Compound, System, Functional, Remark, Result
extra aluminum atom in amorphous SiOₓ where x = 1.5, "defect charge +1, EF at mid-gap, mean over cells (lowest-energy site in each)", DD-PBE0 on r²SCAN geometries, not checked against measurements; the glass is a bond-switching model, solution energy relative to a free aluminum atom -1.73 eV
an extra Ru atom in amorphous HfO2, "charge +2, Fermi level at mid-gap, mean over cells' lowest sites", PBEsol on r²SCAN geometries, not checked against measurements; a learned potential made the glass, solution energy relative to bulk Ru 2.75 eV; solution energy relative to a free ruthenium atom -5.02 eV